Simulation summary

- triclinic C14H14N4O6 in P-1: HSE06 calculated smallest valence-to-conduction band separation at the same k-point 3.48 eV, bandgap calculated with spin–orbit coupling (SOC) 3.43 eV
- nisbite (nickel diantimonide): r²SCAN perceptual lightness L* 84, a* (CIELAB colour) 0.00, b* value 0.00, C*ab 0.00
- SrMg2GaGe in I4mm: r²SCAN bare Drude plasma energy 4.10 eV, lowest unscreened intraband plasma energy over electric-field directions 3.00 eV, energy of the lowest plasmon mode 12.48 eV, localized surface plasmon resonance quality factor −ε1/ε2 at 633 nm 0.08, αs (opaque sample) 48 %, T_lum (film thickness 10 nm) 27 %
- Y2TiPt3Ga4 in P-4m2: r²SCAN rigidity modulus 26.6 GPa, Young's modulus 74.6 GPa, Poisson's ratio 0.40, density ρ 9.78 g/cc, hydrostatic bulk modulus 124 GPa, universal anisotropy 1.3
- Li2Sn(OH)6·2H2O in P21/c, 119Sn Mössbauer spectrum: r²SCAN Sn isomer shift δ (vs. CaSnO3 or SnO2) 0.07 mm/s, electric quadrupole splitting at the tin nucleus -0.31 mm/s, EFG tensor eigenvalue Vzz for Sn 3.53 ×10²¹ V/m², tin electric field gradient (EFG) asymmetry parameter 0.55
- monoclinic As4 Cu3 H2 K4 O16 in P2_1/c: r²SCAN splitting between the top valence band and the next same-spin band 0.01 eV
- tetragonal LiScO2 (lithium scandate) in I4_1/amd: r²SCAN Pugh's ductility index (B/G) 1.50, longitudinal wave speed cL 8.49 km s⁻¹, speed of sound (transverse waves) 5.04 km s⁻¹, mean acoustic wave velocity 5.58 km s⁻¹, Debye temperature 768 K, glass limit of κ_lat 2.2 W/m·K
- AuIBr in P-1: r2SCAN+rVV10 density of states at the Fermi level 0.50 per eV per atom
- FeNi5 in Cmmm: r²SCAN mean Bader basin volume V_Bader of Fe 10.0 Å3, mean Bader basin volume V_Bader of Ni 10.9 Å3
- CsCl-type CaPd: r²SCAN C11 84.1 GPa, C12 49.8 GPa, C44 27.4 GPa
- tetragonal Ag1 Co1 Ti2 in P4/mmm: r²SCAN perceptual lightness L* 74, a* (CIELAB colour) 4, b* value -1, C*ab 4
- monoclinic Ca1 O13 P3 Sb3 in P2_1/m: r²SCAN density-of-states mass of conduction electrons 1.5 m_0, CB effective density of states at 300 K 4.4e+19 per cm³, gap to the next-higher conduction band 0.36 eV, mh 3.8 m_0, density-of-states mass md* for holes 7.4 m_0, effective valence band density of states (300 K) 5e+20 per cm³